DFT-HSE06 predicts that tetragonal Ag2Ni (I4/mmm) has a θ_D from the mean sound velocity of 231.7 K.

DFT-HSE06 gives orthorhombic Nb5Cu (Cmmm) a θ_D from the mean sound velocity of 293.6 K.

DFT-PBEsol predicts that rhombohedral MgGaIrCa (R3m) has a θ_D from the mean sound velocity of 215.4 K.

HISS+SOC predicts that rhombohedral Hf3Si3N8 (R-3m) has a θ_D from the mean sound velocity of 552.1 K.

HISS predicts that rhombohedral RhNaTe2 (R-3m) has a θ_D from the mean sound velocity of 225.6 K.

DFT-HSE06 gives Hf2NiSi2 (Immm) a θ_D from the mean sound velocity of 445.8 K.

PET-MAD-S 1.6 (machine-learned potential) predicts that monoclinic Ga2InSc2N5 (C2/m) has a θ_D from the mean sound velocity of 648.4 K.

DFT-PBEsol predicts that CdBe3Te4 (Pmm2) has a θ_D from the mean sound velocity of 267.3 K.

DFT-HSE06 predicts that tetragonal AlMn2Si (I4mm) has a θ_D from the mean sound velocity of 670.2 K.

N12 gives rhombohedral magnesium metasilicate (R3c) a θ_D from the mean sound velocity of 1010 K. Experiment gives MgSiO3 (enstatite, Pbca) a Debye temperature of 731 K (from elastic constants, from room-temperature mean sound velocity).

DFT-HSE06 gives SnGe2C (R3m) a θ_D from the mean sound velocity of 411.5 K.

PET-OMAD-S (machine-learned potential) gives orthorhombic In3As2Sb (Cmc2_1) a θ_D from the mean sound velocity of 207.2 K.

SevenNet-0 (machine-learned potential) gives Ba3SrCo2Pd2N2 (Fmmm) a θ_D from the mean sound velocity of 216.5 K.

MACE-MPA-0 (machine-learned potential) predicts that monoclinic Al2GaInSb3As (Cm) has a θ_D from the mean sound velocity of 214.3 K.

DFT-PBEsol gives rhombohedral Ac2SH4 (R-3m) a θ_D from the mean sound velocity of 309.1 K.

DFT (LDA) gives tetragonal Al3AgAs2Se2 (P-4m2) a θ_D from the mean sound velocity of 288.0 K.